Compound	Symmetry	Theory	Formation energy [eV/atom]
Rh(BF4)F2	P21/m, monoclinic	r²SCAN	-2.35
Cu3Ti2Ru2O12	Pn-3, cubic	r²SCAN+U	-1.73
Ta4N	P21/c	r²SCAN	-0.62
Ba2Ag4O3	Cmmm, orthorhombic	r²SCAN	-1.15
Ca2Fe2TaN5	Cmc21, orthorhombic	r²SCAN	-0.91
Zn3O2Se	Cc	r²SCAN+rVV10	-1.28
Ba2Y2S5	P21/m	r²SCAN	-2.45
beta-Ti3Au	Pm-3n	r²SCAN	-0.39
GeSi2O2	C2, monoclinic	r²SCAN	-1.74
ErFeZn2	P-3m1, trigonal	r²SCAN	-0.26
Lu2Co3Ru	P63/mmc, hexagonal	r²SCAN	-0.26
V4ZnSi3	I4/mcm, tetragonal	r²SCAN	-0.46
Re3OsN	Pmma, orthorhombic	r²SCAN	-0.10
Fr4HgSb2	R-3m, rhombohedral	r²SCAN+rVV10	-0.54
ZrSe4	P4/mcc, tetragonal	r²SCAN+rVV10	-0.91
BaNiC	R-3m	r²SCAN	-0.06
LiCa6Ni3O12	C2, monoclinic	r²SCAN	-2.33
NiAl3Ge3	Pmm2, orthorhombic	r²SCAN	-0.19
VNiSi2	Pnma, orthorhombic	r²SCAN	-0.47
Ti4MnC5	I4/m, tetragonal	r²SCAN	-0.72
HfMoO5	P-1	r²SCAN+rVV10	-2.82
Fe2AlSbS5	P21, monoclinic	r²SCAN+rVV10	-0.46
Sc10ZrO2N10	C2/m, monoclinic	r²SCAN	-2.35
Mg3Rh2Sb4	P1, triclinic	r²SCAN+rVV10	-0.42
KBa3PbBi	Pmc21, orthorhombic	r²SCAN+rVV10	-0.81
Zn3AsON3	Cm	r²SCAN	-0.46
LaCu2Au4	P21/c	r²SCAN	-0.46
Cs3Eu2Cl9	P-3m1, trigonal	r²SCAN+rVV10	-2.38
Ti3WN6	Pm	r²SCAN	-1.17
Hf2ON2	Cmc21	HSE06	-2.10
Bi2FeO5	I41/a	r²SCAN+U+rVV10	-1.37
AgNi2N4F5	I4/mmm	r²SCAN+rVV10	-1.28